Within transition-state theory on ωB97M-V//r2SCAN+rVV10, the reaction N-H* + HfCp(NMe2)3 → N-Hf(C5H5)(NMe2)2* + HNMe2 (HfCp(NMe2)3 = (cyclopentadienyl)tris(dimethylamido)hafnium) at a full inhibitor layer of CF3COOH (bound by CF3COOH + NH2* → C2O2F3* + NH3; 3.4 per nm²) on amorphous Si3N4 with 4.3 NH2 and 4.3 NH per nm² (1.16 nm² cell, gas at 10 Pa) (remark: not checked against measurements; from a constrained structure, not a true saddle; its edge-sharing tetrahedra may be unusually reactive; one patch of a glass that a learned potential made; the slab has a lower form; with estimated vibrations) is found to have a log10 of the net rate per site in s⁻¹ at 150 °C, ignoring competing reactions of -22.3, a log10 of the net rate per site in s⁻¹ at 250 °C, ignoring competing reactions of -18.8 and a log10 of the net rate per site in s⁻¹ at 350 °C, ignoring competing reactions of -16.5. The reaction Ru(chd)(CO)3 → C9H7O3Ru* + H* (by C-H scission; Ru(chd)(CO)3 = tricarbonyl(1,3-cyclohexadiene)ruthenium) at a full inhibitor layer of acetic acid (bound by AcOH → C2H3O2* + ½ H2; 7.6 per nm²), less one molecule per cell, on clean (0001) facet of Ru (at a gas pressure of 10 Pa, in a 1.57 nm² simulation cell) was studied in transition-state theory on rev-vdW-DF2//r2SCAN+rVV10 (remark: not checked against measurements; a product has no bond to the surface, and might desorb; assumes that the H is carried off; with estimated vibrations), where its log10 of the net rate per site in s⁻¹ at 150 °C, ignoring competing reactions equals -21.3, its log10 of the net rate per site in s⁻¹ at 250 °C, ignoring competing reactions equals -18.0 and its log10 of the net rate per site in s⁻¹ at 350 °C, ignoring competing reactions equals -15.7. Within transition-state theory on optB88-vdW//r2SCAN+rVV10, the reaction [CHO2]* + HfCl4 → Cl* + [CHO2]HfCl3 at a full inhibitor layer of HCOOH (bound by HCOOH + OH* → CHO2* + H2O; 4.1 per nm²) on non-crystalline SiO<sub>2</sub> with 4.1 surface OH groups per square nanometer (at a gas pressure of 10 Pa, in a 1.45 nm² simulation cell) (remark: not checked against measurements; from a constrained structure, not a true saddle; one patch of a glass that a learned potential made; the slab has a lower form; with estimated vibrations) is found to have a log10 of the net rate per site in s⁻¹ at 150 °C, ignoring competing reactions of -2.7, a log10 of the net rate per site in s⁻¹ at 250 °C, ignoring competing reactions of -1.3 and a log10 of the net rate per site in s⁻¹ at 350 °C, ignoring competing reactions of -1.2. The reaction HfCl4 → HfCl3* + Cl* at a full inhibitor layer of diethyl disulfide (bound by Et2S2 → 2 C2H5S*; 2.7 per nm²) on clean (110) facet of W (at a gas pressure of 10 Pa, in a 1.48 nm² simulation cell) was studied in transition-state theory on optB88-vdW//r2SCAN+rVV10 (remark: not checked against measurements; from a constrained structure, not a true saddle; the inhibitors move aside, over an unknown barrier; the product can fall back, so it assumes a further step that takes 1 s; the top may be a constrained point on the way into the layer; with estimated vibrations), where its log10 of the net rate per site in s⁻¹ at 150 °C, ignoring competing reactions equals -9.6, its log10 of the net rate per site in s⁻¹ at 250 °C, ignoring competing reactions equals -10.4 and its log10 of the net rate per site in s⁻¹ at 350 °C, ignoring competing reactions equals -11.0.